Calculated properties

Compound & Space group & Theory & Remark & Result \\
\hline
Na$_{2}$Li$_{2}$HfO$_{4}$ & C2/m & SevenNet-l3i5+D3(BJ) (machine-learned potential) & - & isotropic shear modulus μ (Hill approximation) 45.21 GPa; Hill Young's modulus E$_{H}$ 113.0 GPa; ν$_{VRH}$ 0.250; speed of sound (longitudinal, polycrystalline) 5.355 km/s; isotropic aggregate V$_{S}$ 3.092 km/s; Debye temperature from elastic wave velocities 449.0 K \\
La$_{4}$Cu$_{4}$As$_{3}$P & Imm2 & PET-OMat-S (machine-learned potential) & - & isotropic shear modulus μ (Hill approximation) 58.06 GPa; Hill Young's modulus E$_{H}$ 142.6 GPa; highest Γ-point phonon frequency of the simulation cell 306.7 cm^-1; mixing enthalpy with respect to P63/mmc LaCuP and P63/mmc LaCuAs 2.419 meV per atom; ν$_{VRH}$ 0.228; speed of sound (longitudinal, polycrystalline) 4.873 km/s \\
Ca3Zn2Ga & P-3m1 & MACE-MPA-0 (machine-learned potential) & - & isotropic shear modulus μ (Hill approximation) 23.70 GPa; Hill Young's modulus E$_{H}$ 56.53 GPa; elastic stiffness coefficient c$_{11}$ 65.29 GPa; elastic stiffness coefficient c$_{12}$ 15.33 GPa; elastic stiffness coefficient c$_{13}$ 11.51 GPa; elastic stiffness coefficient c$_{33}$ 68.74 GPa \\
PtCuGa$_{4}$ & P4/mmm & SevenNet-l3i5 (machine-learned potential) & - & isotropic shear modulus μ (Hill approximation) 9.03 GPa; Hill Young's modulus E$_{H}$ 26.09 GPa; elastic stiffness coefficient c$_{11}$ 96.46 GPa; elastic stiffness coefficient c$_{12}$ 62.85 GPa; elastic stiffness coefficient c$_{13}$ 72.94 GPa; elastic stiffness coefficient c$_{33}$ 86.23 GPa \\
Nb$_{5}$Ge & Cmmm & SevenNet-l3i5 (machine-learned potential) & doubtful: it relaxed to a cell whose proportions differ from the given one's by over 8% & isotropic shear modulus μ (Hill approximation) 18.80 GPa; Hill Young's modulus E$_{H}$ 54.41 GPa; ν$_{VRH}$ 0.447; speed of sound (longitudinal, polycrystalline) 4.849 km/s; isotropic aggregate V$_{S}$ 1.503 km/s; Debye temperature from elastic wave velocities 195.0 K \\
Hf$_{3}$TiCr$_{2}$Ir$_{2}$ & I4mm & MACE-MPA-0 (machine-learned potential) & - & isotropic shear modulus μ (Hill approximation) 61.06 GPa; Hill Young's modulus E$_{H}$ 161.8 GPa; highest Γ-point phonon frequency of the simulation cell 226.1 cm^-1; mixing enthalpy with respect to P4/mmm Hf$_{2}$CrIr and P4/mmm Ti$_{2}$CrIr 30.45 meV per atom; ν$_{VRH}$ 0.325; speed of sound (longitudinal, polycrystalline) 4.165 km/s \\
ScPtNiGa & P-6m2 & MACE-MPA-0 (machine-learned potential) & - & isotropic shear modulus μ (Hill approximation) 50.75 GPa; Hill Young's modulus E$_{H}$ 134.7 GPa; elastic stiffness coefficient c$_{11}$ 199.8 GPa; elastic stiffness coefficient c$_{12}$ 108.7 GPa; elastic stiffness coefficient c$_{13}$ 85.50 GPa; elastic stiffness coefficient c$_{33}$ 206.4 GPa \\
TaMoSiC$_{3}$ & Cm & PET-OMAD-S (machine-learned potential) & - & isotropic shear modulus μ (Hill approximation) 63.12 GPa; Hill Young's modulus E$_{H}$ 172.5 GPa; ν$_{VRH}$ 0.367; speed of sound (longitudinal, polycrystalline) 6.252 km/s; isotropic aggregate V$_{S}$ 2.869 km/s; Debye temperature from elastic wave velocities 416.9 K \\
Sr$_{4}$Ni$_{2}$Pt$_{6}$Si$_{3}$Ge$_{5}$ & Fmm2 & MACE-MPA-0 (machine-learned potential) & - & isotropic shear modulus μ (Hill approximation) 29.34 GPa; Hill Young's modulus E$_{H}$ 79.62 GPa; highest Γ-point phonon frequency of the simulation cell 312.2 cm^-1; mixing enthalpy with respect to P-4m2 Sr$_{2}$NiPt$_{3}$Si$_{4}$ and P-4m2 Sr$_{2}$NiPt$_{3}$Ge$_{4}$ 1.491 meV per atom; ν$_{VRH}$ 0.357; speed of sound (longitudinal, polycrystalline) 3.816 km/s \\
CaInAs & P4/nmm & PET-OMAD-S (machine-learned potential) & - & isotropic shear modulus μ (Hill approximation) 19.08 GPa; Hill Young's modulus E$_{H}$ 49.09 GPa; elastic stiffness coefficient c$_{11}$ 61.32 GPa; elastic stiffness coefficient c$_{12}$ 47.84 GPa; elastic stiffness coefficient c$_{13}$ 12.76 GPa; elastic stiffness coefficient c$_{33}$ 77.21 GPa \\
LaPdAgSn$_{2}$ & P4/nmm & MACE-MPA-0 (machine-learned potential) & - & isotropic shear modulus μ (Hill approximation) 24.24 GPa; Hill Young's modulus E$_{H}$ 65.89 GPa; elastic stiffness coefficient c$_{11}$ 107.1 GPa; elastic stiffness coefficient c$_{12}$ 55.78 GPa; elastic stiffness coefficient c$_{13}$ 69.37 GPa; elastic stiffness coefficient c$_{33}$ 98.42 GPa \\
InAl$_{2}$GaAs$_{2}$Sb$_{2}$ & Cm & PET-OMat-S (machine-learned potential) & - & isotropic shear modulus μ (Hill approximation) 28.21 GPa; Hill Young's modulus E$_{H}$ 71.32 GPa; highest Γ-point phonon frequency of the simulation cell 317.4 cm^-1; mixing enthalpy with respect to Cm InAl$_{3}$As$_{2}$Sb$_{2}$ and Cm InGa$_{3}$As$_{2}$Sb$_{2}$ -7.857 meV per atom; ν$_{VRH}$ 0.264; empirically predicted hardness H$_{V}$ 4.260 GPa \\